First-principles data

[TM] Ti2InN in P63/mmc, Ta substituting for Ti, 1 in 16: DOS near EF (about ±0.4 eV) = 0.512 states/eV per atom
[v2-sregTM] C5MoNb2W2 in P3m1: DOS near EF (about ±0.4 eV) = 0.431 states/eV per atom
[HSE06] Ti9NbZn2 in P4/mmm: DOS near EF (about ±0.4 eV) = 0.857 states/eV per atom
[HSE06] Ca2AgZn3Sn4 in C222, Pb substituting for Sn (site 2 of 3), 1 in 12: DOS near EF (about ±0.4 eV) = 0.206 states/eV per atom
[r2SCAN] MgNi2AsO6 in R3, Pd substituting for Ni (site 2 of 2), 1 in 8: DOS near EF (about ±0.4 eV) = 0.168 states/eV per atom, spin polarisation in the vicinity of the Fermi level = 97.55 %, total magnetic moment per cell = 12 μ_B, maximum site-projected spin moment = 1.574 μ_B
[r2SCAN+D3(BJ)-ATM] MgS8Sr3Y3 in R-3m, neutral C interstitial (C(i)), 30-atom supercell: DOS near EF (about ±0.4 eV) = 0.156 states/eV per atom
[optB86b-vdW] Ti4Cr3N7 in I4mm, Pb substituting for Ti (site 2 of 4), 25% Pb (remark: not the ground state): DOS near EF (about ±0.4 eV) = 0.514 states/eV per atom, spin polarisation in the vicinity of the Fermi level = 35.76 %, total magnetic moment per cell = 6.916 μ_B, maximum site-projected spin moment = 2.330 μ_B
[PBEsol] B2DyRu3 in P6/mmm, C atom occupying a B lattice site (CB), substituted fraction x = 1/12: DOS near EF (about ±0.4 eV) = 1.315 states/eV per atom, spin polarisation in the vicinity of the Fermi level = -52.99 %, total magnetic moment per cell = 30.11 μ_B, maximum site-projected spin moment = 4.820 μ_B
[LDA] C2MnRuY in I-4m2, neutral vacancy on the Mn sublattice (VMn), 25-atom supercell: DOS near EF (about ±0.4 eV) = 0.496 states/eV per atom, total magnetic moment per cell = 0.001 μ_B, maximum site-projected spin moment = 0.000 μ_B
[r2SCAN] Sc4PtAu3 in Pmmm, neutral Pt vacancy, 32-atom cell: DOS near EF (about ±0.4 eV) = 0.676 states/eV per atom
[PBEsol] TaPd in P4/nmm, Na substituting for Ta, 1 in 16: DOS near EF (about ±0.4 eV) = 0.494 states/eV per atom
[HSE06] Hf2Mo2V3 in C2/m (remark: doubtful: this method may have relaxed the cell to another structure than the given one): DOS near EF (about ±0.4 eV) = 0.662 states/eV per atom
[MS1] Al4CoRh2 in P4/mmm, neutral Al-on-Co antisite defect (AlCo), 28-atom supercell: DOS near EF (about ±0.4 eV) = 0.321 states/eV per atom, spin polarisation in the vicinity of the Fermi level = 15.23 %, total magnetic moment per cell = 1.585 μ_B, maximum site-projected spin moment = 1.020 μ_B
[PBEsol] Al8CoRh7 in Fd-3m, dopants far apart: DOS near EF (about ±0.4 eV) = 0.356 states/eV per atom, defect pairing energy (negative when pairing is favourable) = 0.025 eV
[HSE06] tetragonal YC2 in I4/mmm, Nb substituting for Y, 1 in 8: DOS near EF (about ±0.4 eV) = 0.217 states/eV per atom
[r2SCAN] BNi6Sc2 in Fm-3m, Ga atom occupying a B lattice site (GaB), substituted fraction x = 1/4 (remark: doubtful: the average over energy may be far from the value at the Fermi level itself, and can even change the other way): DOS near EF (about ±0.4 eV) = 0.491 states/eV per atom
[r2SCAN] Ag5CuSn2 in Fmm2, Ni atom occupying an Ag lattice site (NiAg) (site 2 of 5), substituted fraction x = 1/20: DOS near EF (about ±0.4 eV) = 0.298 states/eV per atom
[AM05] La2MnPt9 in P4/mmm: DOS near EF (about ±0.4 eV) = 0.705 states/eV per atom, spin polarisation in the vicinity of the Fermi level = 13.13 %, maximum site-projected spin moment = 3.792 μ_B
[PBEsol] NbPRh in Pnma, neutral Nb-on-Rh antisite defect (NbRh), 24-atom supercell: DOS near EF (about ±0.4 eV) = 0.566 states/eV per atom
[BEEF-vdW] V3PdCu in I4mm, neutral Cu vacancy, 25-atom cell: DOS near EF (about ±0.4 eV) = 0.974 states/eV per atom
[optB88-vdW] Mg7Sb in P-6m2, Ag atom occupying a Mg lattice site (AgMg) (site 2 of 3), substituted fraction x = 1/42 (remark: doubtful): DOS near EF (about ±0.4 eV) = 0.381 states/eV per atom
[HSE03] AsNiZn in F-43m, neutral vacancy on the As sublattice (VAs), 24-atom supercell: DOS near EF (about ±0.4 eV) = 0.357 states/eV per atom
[r2SCAN] Hf6N7Ti in R-3m, O atom occupying a N lattice site (ON) (site 2 of 4), doped with 4.76% oxygen: DOS near EF (about ±0.4 eV) = 0.319 states/eV per atom
[PBEsol] MnNiPd6 in P4/mmm, Li atom occupying a Pd lattice site (LiPd) (next to 2 Mn, 2 Ni and 8 Pd), substituted fraction x = 1/24: DOS near EF (about ±0.4 eV) = 1.270 states/eV per atom, spin polarisation in the vicinity of the Fermi level = -17.02 %, total magnetic moment per cell = 23.32 μ_B, maximum site-projected spin moment = 3.909 μ_B